Calculated properties

AuNbSe4 [P21/c]
functional: r²SCAN+rVV10
density: 7.47 g/cm³
energy above competing phases: 21 meV/atom
cohesive energy: 4.11 eV/atom
states at Fermi level: 0.25 per eV per atom

AlPO₄ [P6₂22]
functional: r2SCAN
density: 2.37 g/cm³
energy above competing phases: 14 meV/atom
cohesive energy: 5.90 eV/atom
lab value: AlPO4 (berlinite, P3121): density = 2.62 g/cm³ (calculated from X-ray cell)

SrZr₂NbN₅ [P2₁/c]
functional: r2SCAN
density: 6.06 g/cm³
energy above competing phases: -37 meV/atom
cohesive energy: 6.41 eV/atom

Ti₂GeO₅ [P2₁/c]
functional: r²SCAN+U+rVV10
density: 4.41 g/cm³
energy above competing phases: 38 meV/atom

MgAu₃Al₅ [P4/nmm]
functional: r2SCAN
density: 7.54 g/cm³
energy above competing phases: 44 meV/atom
cohesive energy: 3.77 eV/atom
states at Fermi level: 0.30 per eV per atom

Cu2AuSe2 [P21/c]
functional: r²SCAN+rVV10
density: 8.55 g/cm³
cohesive energy: 3.52 eV/atom
states at Fermi level: 0.60 per eV per atom

spinel MnSc₂S₄
functional: r2SCAN
density: 3.04 g/cm³
energy above competing phases: -14 meV/atom
cohesive energy: 5.20 eV/atom
lab value: density = 3.03 g/cm³ (spinel, X-ray density, X-ray diffraction)

CoPt₂ [Immm]
functional: r2SCAN
density: 17.64 g/cm³
energy above competing phases: 51 meV/atom
cohesive energy: 5.46 eV/atom
states at Fermi level: 0.66 per eV per atom

NiInGe [Cmce]
functional: r2SCAN
density: 8.05 g/cm³
energy above competing phases: 36 meV/atom
cohesive energy: 3.80 eV/atom
states at Fermi level: 0.33 per eV per atom

Cu5Co13O24 [Cm]
functional: r²SCAN+U
density: 6.26 g/cm³
energy above competing phases: 4 meV/atom

MnFeVO₅ [Cmc2₁]
functional: r²SCAN+U
density: 3.82 g/cm³
energy above competing phases: 58 meV/atom

K₂TaTcO₅F [Cmmm]
functional: r2SCAN
density: 5.94 g/cm³
energy above competing phases: 49 meV/atom
cohesive energy: 5.60 eV/atom